Co₂Ti (No. 194) by DFT (PBE) -> formation energy -0.31 eV/atom
GeN₂Zn (No. 160) by PET-OMAD-S+D3(BJ) (machine-learned potential) -> formation energy -0.21 eV/atom
WP (P63mc) by PET-OMat-S (machine-learned potential) -> formation energy 0.08 eV/atom
Mg2HgIn2Pb (Pm) by DFT (PBEsol) -> formation energy -0.09 eV/atom
FeZrO3 (R3c) by DFT (PBE) -> formation energy -2.34 eV/atom
AuNi₃PtZn₃ (No. 115) by PET-OMat-S (machine-learned potential) -> formation energy -0.22 eV/atom
GaAl2N3 (P3m1), P3m1 order with 33% unlike pairs by PBEsol+D3 (remark: doubtful: it includes the strain energy of another functional's geometry) -> formation energy -1.18 eV/atom
Al₄Ga₄P₇Sb (No. 6) by PET-MAD-S 1.6 (machine-learned potential) -> formation energy -0.56 eV/atom
CuMoO₆Zr (No. 102) by DFT (PBEsol) -> formation energy -2.12 eV/atom
AuAlO2 (R-3m) by DFT (PBEsol) -> formation energy -1.98 eV/atom
WC-type MoN (No. 187) by BLYP (remark: doubtful: it includes the strain energy of another functional's geometry) -> formation energy -0.19 eV/atom; vs experiment: MoN (phase not stated): formation enthalpy -17 kcal/mol
BaMgO₆SrTe (No. 216) by SevenNet-0 (machine-learned potential) -> formation energy -2.32 eV/atom